DFT results

Interstitial Ag in MgCdO2 [R-3m] was studied in r2SCAN meta-GGA, where its volume that one added Ag atom takes up equals 32.6 Å³ and its change of the cell's net moment with one Ag atom added equals 0.00 μB.